Simulation summary

With RPBE//rev-vdW-DF2, we obtain for the reaction H2O* → OH* + H* on Rh(111) precovered with 1.9 (EtCp) per nm² (1.57 nm² cell) (remark: not checked against measurements) a reaction energy E_rxn, non-interacting separate adsorbates of 0.31 eV.